Formula	Case	Functional	Remark	Gibbs free energy change on adsorption (harmonic) at 200 °C and 10 Pa [eV]	Gibbs free energy change on adsorption (harmonic) at 300 °C and 10 Pa [eV]	Gibbs free energy change on adsorption (harmonic) at 400 °C and 10 Pa [eV]
O3/Ru(10-15)	-	RPBE//rev-vdW-DF2	the same calculation in rev-vdW-DF2 missed its lab check on binding energies; some starts fell apart, so it may be short-lived	-2.17	-1.93	-1.70
Si2Cl6* on Si-terminated C54-TiSi2(111)	-	optB88-vdW//rev-vdW-DF2	the same calculation in rev-vdW-DF2 missed its lab check on binding energies	0.67	0.92	1.18
MoOCl3/Mo(321)	-	RPBE//rev-vdW-DF2	the same calculation in rev-vdW-DF2 missed its lab check on binding energies; some starts fell apart, so it may be short-lived	-2.83	-2.52	-2.22
cyclo-C(CH2)CHCHCHCH adsorbed on Rh(211)	-	rev-vdW-DF2	this method missed its lab check on binding energies	-2.33	-2.04	-1.76
Ni(CH2CHCH2)2 on Ni/Si-terminated NiSi(111)	-	r2SCAN+rVV10//rev-vdW-DF2	the same calculation in rev-vdW-DF2 missed its lab check on binding energies	-2.13	-1.85	-1.56
WO2Cl/W(110)	-	rev-vdW-DF2	this method missed its lab check on binding energies	-3.86	-3.56	-3.27
CO adsorbed on Al-terminated Al3Ti(110)	-	r2SCAN+rVV10//rev-vdW-DF2	the same calculation in rev-vdW-DF2 missed its lab check on binding energies	-0.15	0.08	0.31
cyclo-[CH2CH2CH2CHCH] on Si-terminated NbSi2(10-12)	-	optB88-vdW//rev-vdW-DF2	the same calculation in rev-vdW-DF2 missed its lab check on binding energies	0.27	0.55	0.82
SiCl3OH on the Mo/Si-terminated (110) surface of tetragonal MoSi2	-	r2SCAN+rVV10//rev-vdW-DF2	the same calculation in rev-vdW-DF2 missed its lab check on binding energies	-0.27	-0.01	0.24
Hacac adsorbed on Al/Sc-terminated Al3Sc(111)	Hacac: acetylacetone (enol)	rev-vdW-DF2	this method missed its lab check on binding energies	-0.23	0.06	0.34
RhCp(CO)2 adsorbed on Al/Rh-terminated RhAl(110)	-	rev-vdW-DF2	this method missed its lab check on binding energies	-1.20	-0.90	-0.61
CH3C(O)CHCCH2 on Al/Ir-terminated IrAl(110)	-	RPBE//rev-vdW-DF2	the same calculation in rev-vdW-DF2 missed its lab check on binding energies	-0.04	0.28	0.59